- orthorhombic Cd2Hg3S3Se2 [Imm2], Sb_Se (site 2 of 2), 1 in every 6 substituted: TM (remark: doubtful: the moment doesn't fit the electron count, so bands are partly filled on this k-mesh) M_tot per cell 0.790 Bohr magnetons, maximum site-projected spin moment 0.152 Bohr magnetons
- cubic PtZn7 intermetallic [Fm-3m]: GAM density of electronic states g(E) within roughly 0.4 eV on either side of the Fermi level 0.251 states/eV per atom
- monoclinic TiAlTa2C4 (titanium aluminum tantalum carbide) [P2/m], Ti_Al[0], 32 atoms per supercell: GGA-PBEsol density of electronic states g(E) within roughly 0.4 eV on either side of the Fermi level 0.247 states/eV per atom
- Au5Cu4 intermetallic, (001) slab, ≈7 Å thick, Au → Zn substitution at the outermost Au sites: DFT-LDA (remark: doubtful) density of electronic states g(E) within roughly 0.2 eV on either side of the Fermi level 0.389 states/eV per atom
- glaserite-type Rb3NaRu2O8: DD-r2SCANH theoretical largest spacing between adjacent energy levels near the Fermi level 4.329 eV, theoretical energy gap between occupied and unoccupied states 4.329 eV, maximum site-projected spin moment 1.198 Bohr magnetons
- alpha-MoB2 [P6/mmm], Ta substituting for Mo, 1 in 8: vdW-DF-cx density of electronic states g(E) within roughly 0.4 eV on either side of the Fermi level 0.476 states/eV per atom
- cubic Mg4HfSnO8 (magnesium hafnium tin oxide) [F-43m], V_Mg[0], 28 atoms per supercell: mBJ M_tot per cell 2 Bohr magnetons, maximum site-projected spin moment 0.495 Bohr magnetons
- triclinic Ti5TaC5 (titanium tantalum carbide) [P-1]: GGA-PBEsol (remark: doubtful: it relaxed to a cell whose proportions differ from the given one's by over 8%) density of electronic states g(E) within roughly 0.4 eV on either side of the Fermi level 0.356 states/eV per atom
- rhombohedral Mg8ScPt6 intermetallic [R-3], (11-20) face, slab thickness = 7.7 Å: r2SCAN meta-GGA work function 3.96 eV
- orthorhombic Ag3BiSe4 (silver bismuth selenide) [Pmn21], V_Ag[0] (site 1 of 2), 32-atom cell, μi = μi(pure element): PET-OMAD-S (machine-learned potential) (remark: doubtful: the cells may differ in a second way, such as a distortion that only some of them made, so their differences needn't come from the stated change) E_f 0.55 eV
- tetragonal Rb2ReFCl5 [I4mm], Se_Cl (site 1 of 2), 1 in every 20 substituted: B3LYP theoretical largest spacing between adjacent energy levels near the Fermi level 2.114 eV, theoretical energy gap between occupied and unoccupied states 2.114 eV, M_tot per cell 9 Bohr magnetons, maximum site-projected spin moment 1.624 Bohr magnetons
- hexagonal FrNiBr3 (francium nickel bromide) [P63/mmc], V_Br[0], 30 atoms per supercell: r2SCAN meta-GGA M_tot per cell 11 Bohr magnetons, maximum site-projected spin moment 1.552 Bohr magnetons